Computed values

We ran HSE06+D3(BJ) on the point defect Sb(Te)⁰ (site 5 of 5) in Bi₂Sb₂STe₅ (Cm) (relative to the pure elements, supercell of 30 atoms) (remark: doubtful: it includes the strain energy of another functional's geometry) and found that its formation energy is 0.91 eV.

We ran PET-MAD-S 1.6 (machine-learned potential) on the point defect V(C)⁰ (next to 6 Ti) in Ti₃Ta₂C₅ (R3̄m) (relative to the pure elements, supercell of 40 atoms) and found that its formation energy is 1.07 eV.

When the point defect Nᵢ⁰ in ordered Hf₀.₅Ti₀.₅N (P6₃/mmc) (relative to the pure elements, supercell of 32 atoms) is calculated with GGA-PBEsol, the formation energy is 3.61 eV.

We ran GGA-PBEsol on the point defect V(P)⁰ in Hf₄GePN₂ (P6̄m2) (relative to the pure elements, supercell of 32 atoms) and found that its formation energy is 3.31 eV.

We ran PET-MAD-S 1.6 (machine-learned potential) on the point defect V(Ti)⁰ in anti-rutile dititanium nitride (Ti-rich limit, 24-atom supercell) and found that its formation energy is 3.53 eV.

When the point defect V(Co)⁰ in CoFe₆Ge (R3̄m) (relative to the pure elements, supercell of 32 atoms) is calculated with r²SCAN, the formation energy is 2.54 eV.

We ran r²SCAN on the point defect V(Cd)⁰ (next to 1 S and 3 Te) in Cd₃MgSTe₃ (R3m) (relative to the pure elements, supercell of 32 atoms) and found that its formation energy is 3.13 eV.

When the point defect Ge(Zn)⁰ (5-fold site) in SnZn₃Sr₂Ge₄ (P4̄m2) (relative to the pure elements, supercell of 30 atoms) is calculated with r2SCAN+rVV10+SOC (remark: doubtful), the formation energy is 1.01 eV.

We ran PET-OMat-S (machine-learned potential) on the point defect V(Al)⁰ (next to 6 Al, 6 Cu and 2 Ni) in Al₆Cu₅Ni (Cmmm) (relative to the pure elements, supercell of 36 atoms) and found that its formation energy is 0.74 eV.

We ran GGA-PBEsol on the point defect P(Ga)⁰ (site 4 of 4) in Ga₄InP₄As (R3m) (relative to the pure elements, supercell of 30 atoms) and found that its formation energy is 2.58 eV.

When a neutral In vacancy (site 3 of 4) in IrIn5 (Pmma) (24-atom cell, In-rich) is calculated with MACE-MPA-0 (machine-learned potential), the formation energy is 0.43 eV.

We ran HSE on the point defect V(S)⁰ (site 1 of 4) in kingstonite (Rh₃S₄) (S-rich limit, 42-atom supercell) (remark: doubtful: it includes the strain energy of another functional's geometry) and found that its formation energy is 2.88 eV.

When a neutral Sc-on-Hf antisite in ScHfN2 (P63/mmc) (32-atom cell, from the pure elements) is calculated with GGA-PBEsol, the formation energy is -0.23 eV.

We ran r2SCAN+SOC on the point defect V(Ta)⁰ (next to 7 Ta and 7 W) in W₅Ta₇ (Cmmm) (W-rich limit, 24-atom supercell) (remark: doubtful: it includes the strain energy of another functional's geometry) and found that its formation energy is 4.14 eV.

When a neutral Sb-on-Pt antisite (next to 11 Pt and 1 Sb) in Pt8Sb (I4/mmm) (27-atom cell, Sb-rich) is calculated with r²SCAN, the formation energy is -0.31 eV.

We ran PET-OMat-S (machine-learned potential) on the point defect Hᵢ⁰ in RhIr₃La₂Ge₄ (P4̄m2) (relative to the pure elements, supercell of 30 atoms) and found that its formation energy is 0.29 eV.